First-principles data

(111) L12 Au₃Pt surface, 9.3 Å thick layer by DFT (PBEsol) => WF 5.49 eV